First-principles data

[DFT-r2SCAN] ThLa4Po5 (I4/m): calculated electronic band gap = 0.0 eV